Simulation summary

Within HSE06 on r2SCAN geometries, an In atom (bonded to 5 O at 2.09 to 2.13 Å) in amorphous InGaZnO4 of low density (5.53 g/cm³) (defect-free, quenched sample 2) (remark: such values missed their lab check, which had only other elements; a learned potential made the glass) is found to have a quadrupole coupling C_Q of ¹¹⁵In of 208 MHz.

An In atom (bonded to 6 O; 2.96 Å from the defect) at interstitial H (charge +1; as a hydroxyl; nearest metals Ga at 2.3 Å, In at 2.6 Å, In at 2.8 Å, In at 3.0 Å and In at 3.0 Å) in amorphous In-Ga-O with In:Ga = 3:1 was studied in LAK on r2SCAN geometries (remark: such values missed their lab check, which had only other elements; a learned potential made the glass), where its quadrupole coupling C_Q of ¹¹⁵In equals 258 MHz.

Within r2SCAN with semicore states, an In atom (bonded to 5 O at 2.07 to 2.17 Å) (the higher in coupling of 2 such) in non-crystalline In–Ga–Zn oxide with [In]:[Ga]:[Zn] = 5:1:3 (defect-free, quenched sample 4) (remark: such values missed their lab check, which had only other elements; a learned potential made the glass) is found to have a quadrupole coupling C_Q of ¹¹⁵In of 293 MHz.

Within LAK on r2SCAN geometries, an In atom (with a share of the trapped electrons; neighbours O at 2.09, 2.13, 2.22 and 2.39 Å; nearest metal Zn at 2.88 Å; 4.98 Å from the defect) at interstitial H (charge -1; as a hydroxyl; nearest metals Zn at 2.2 Å, Zn at 2.4 Å, In at 2.6 Å, In at 2.6 Å and In at 2.7 Å) in amorphous In-Zn-O with In:Zn = 1:1 (remark: such values missed their lab check, which had only other elements; a learned potential made the glass; metals trap two of the electrons, and in HSE06 such forms are almost never as stable as charge +1; includes a lasting rearrangement of the glass) is found to have a quadrupole coupling C_Q of ¹¹⁵In of -269 MHz and a field-gradient asymmetry η of 0.20.

Within LAK on r2SCAN geometries, an In atom (neighbours O at 2.07, 2.07, 2.11, 2.16 and 2.36 Å; nearest metal Zn at 3.11 Å; 2.34 Å from the defect) at an O vacancy (charge +2; the missing O was bonded to 4 In; nearest metals In at 2.0 Å, In at 2.1 Å, In at 2.3 Å, In at 2.6 Å and In at 3.4 Å) in amorphous In-Zn-O with In:Zn = 2:1 (remark: such values missed their lab check, which had only other elements; a learned potential made the glass) is found to have a quadrupole coupling C_Q of ¹¹⁵In of -195 MHz and a field-gradient asymmetry η of 0.54.

Within LAK on r2SCAN geometries, an In atom (bonded to 4 O and 1 H; to 5 O without the defect; 2.16 Å from the defect) at an O vacancy holding two H (charge +2; as one H on metal and a hydroxyl; the missing O was bonded to 4 In; nearest metals In at 2.1 Å, In at 2.2 Å, In at 2.3 Å, In at 2.7 Å and In at 3.6 Å) in non-crystalline In–Ga–Zn oxide with [In]:[Ga]:[Zn] = 4:1:1 (remark: such values missed their lab check, which had only other elements; a learned potential made the glass; includes a lasting rearrangement of the glass) is found to have a quadrupole coupling C_Q of ¹¹⁵In of 252 MHz.

Within r2SCAN meta-GGA, an In atom (bonded to 6 O at 2.13 to 2.24 Å) in amorphous In-Ga-Zn oxide (In:Ga:Zn = 3:1:2) (defect-free, quenched sample 2) (remark: such values missed their lab check, which had only other elements; a learned potential made the glass) is found to have a quadrupole coupling C_Q of ¹¹⁵In of 61 MHz and a field-gradient asymmetry η of 0.32.

An In atom (bonded to 6 O at 2.06 to 2.42 Å) in amorphous In-Ga-Zn oxide (In:Ga:Zn = 2:1:1) (defect-free, quenched sample 4) was studied in HSE06 on r2SCAN geometries (remark: such values missed their lab check, which had only other elements; a learned potential made the glass), where its quadrupole coupling C_Q of ¹¹⁵In equals -292 MHz.

Within r2SCAN meta-GGA, an In atom (bonded to 6 O at 2.12 to 2.36 Å) in non-crystalline In–Ga–Zn oxide with [In]:[Ga]:[Zn] = 5:1:6 (defect-free, quenched sample 4) (remark: such values missed their lab check, which had only other elements; a learned potential made the glass; the sign means little, as η is near 1) is found to have a quadrupole coupling C_Q of ¹¹⁵In of 174 MHz and a field-gradient asymmetry η of 0.99.

Within HSE06 on r2SCAN geometries, an In atom (bonded to 6 O; 3.25 Å from the defect) at interstitial H (charge +1; as a hydroxyl; nearest metals In at 2.6 Å, In at 2.7 Å, Zn at 2.9 Å, In at 3.2 Å and In at 3.3 Å) in non-crystalline In–Ga–Zn oxide with [In]:[Ga]:[Zn] = 4:2:3 (remark: such values missed their lab check, which had only other elements; a learned potential made the glass) is found to have a quadrupole coupling C_Q of ¹¹⁵In of -103 MHz.

Within HSE06 on r2SCAN geometries, an In atom (bonded to 5 O; 2.76 Å from the defect) at interstitial H (charge -1; as H on metal; nearest metals In at 1.8 Å, In at 1.9 Å, In at 2.8 Å, In at 2.9 Å and In at 3.5 Å) in amorphous In2O3 (remark: such values missed their lab check, which had only other elements; a learned potential made the glass; usually not the lowest form at this charge) is found to have a quadrupole coupling C_Q of ¹¹⁵In of -298 MHz.

Within HSE06 on r2SCAN geometries, an In atom (bonded to 5 O at 2.04 to 2.20 Å) in amorphous In-Zn-O with In:Zn = 1:5 (defect-free, quenched sample 2) (remark: such values missed their lab check, which had only other elements; a learned potential made the glass) is found to have a quadrupole coupling C_Q of ¹¹⁵In of -110 MHz.

An In atom (bonded to 6 O; 2.71 Å from the defect) at interstitial H (charge -1; as a hydroxyl; nearest metals In at 2.5 Å, In at 2.6 Å, In at 2.6 Å, In at 2.7 Å and In at 3.0 Å) in amorphous In-Zn-O with In:Zn = 5:1 was studied in LAK on r2SCAN geometries (remark: such values missed their lab check, which had only other elements; a learned potential made the glass; it may ionize in a larger cell; metals trap two of the electrons, and in HSE06 such forms are almost never as stable as charge +1; includes a lasting rearrangement of the glass), where its quadrupole coupling C_Q of ¹¹⁵In equals -317 MHz.

Within r2SCAN meta-GGA, an In atom (bonded to 6 O; 2.83 Å from the defect) at interstitial H (charge -1; as a hydroxyl; nearest metals In at 2.6 Å, In at 2.7 Å, In at 2.7 Å, In at 2.8 Å and In at 2.9 Å) in amorphous In-Ga-Zn oxide (In:Ga:Zn = 10:1:1) (remark: such values missed their lab check, which had only other elements; a learned potential made the glass; it may ionize in a larger cell; metals trap two of the electrons, and in HSE06 such forms are almost never as stable as charge +1) is found to have a quadrupole coupling C_Q of ¹¹⁵In of -192 MHz and a field-gradient asymmetry η of 0.27.

Within HSE06 on r2SCAN geometries, an In atom (bonded to 6 O; to 7 O without the defect; 3.04 Å from the defect) at interstitial H (charge -1; as H on metal; nearest metals In at 2.0 Å, In at 2.0 Å, In at 2.8 Å, In at 2.9 Å and In at 3.0 Å) in non-crystalline In–Ga–Zn oxide with [In]:[Ga]:[Zn] = 3:1:1 (remark: such values missed their lab check, which had only other elements; a learned potential made the glass; usually not the lowest form at this charge; includes a lasting rearrangement of the glass) is found to have a quadrupole coupling C_Q of ¹¹⁵In of 152 MHz.

Within LAK on r2SCAN geometries, an In atom (bonded to 6 O; to 5 O without the defect; 2.89 Å from the defect) at interstitial H (charge -1; as a hydroxyl; nearest metals Zn at 2.3 Å, Ga at 2.4 Å, Ga at 2.4 Å, In at 2.8 Å and In at 2.9 Å) in non-crystalline In–Ga–Zn oxide with [In]:[Ga]:[Zn] = 2:2:1 (remark: such values missed their lab check, which had only other elements; a learned potential made the glass; it may ionize in a larger cell; metals trap two of the electrons, and in HSE06 such forms are almost never as stable as charge +1) is found to have a quadrupole coupling C_Q of ¹¹⁵In of -203 MHz.

An In atom (bonded to 6 O; 2.24 Å from the defect) at an O vacancy (charge +2; the missing O was bonded to 1 In and 2 Ga; nearest metals Ga at 1.7 Å, Ga at 1.9 Å, In at 2.2 Å, In at 3.2 Å and Ga at 3.5 Å) in amorphous In-Ga-O with In:Ga = 1:2 was studied in r2SCAN meta-GGA (remark: such values missed their lab check, which had only other elements; a learned potential made the glass), where its quadrupole coupling C_Q of ¹¹⁵In equals 134 MHz and its field-gradient asymmetry η equals 0.73.

An In atom (bonded to 4 O and 1 H; to 5 O without the defect; 1.93 Å from the defect) at an O vacancy holding one H (charge +1; as H on metal; the missing O was bonded to 1 In, 1 Ga and 1 Zn; nearest metals Ga at 1.8 Å, In at 2.1 Å, Zn at 2.5 Å, Ga at 2.8 Å and Zn at 3.4 Å) in non-crystalline In–Ga–Zn oxide with [In]:[Ga]:[Zn] = 1:2:1 was studied in LAK on r2SCAN geometries (remark: such values missed their lab check, which had only other elements; a learned potential made the glass), where its quadrupole coupling C_Q of ¹¹⁵In equals 42 MHz.

Within LAK on r2SCAN geometries, an In atom (bonded to 5 O and 1 H; to 6 O without the defect; 1.93 Å from the defect) at an O vacancy holding one H (charge -1; as H on metal; the missing O was bonded to 1 In and 2 Ga; nearest metals Ga at 2.0 Å, In at 2.1 Å, Ga at 2.2 Å, Ga at 2.6 Å and Ga at 3.4 Å) in amorphous In-Ga-Zn oxide (In:Ga:Zn = 2:3:1) (remark: such values missed their lab check, which had only other elements; a learned potential made the glass; it may ionize in a larger cell; metals trap two of the electrons, and in HSE06 such forms are almost never as stable as charge +1) is found to have a quadrupole coupling C_Q of ¹¹⁵In of 171 MHz.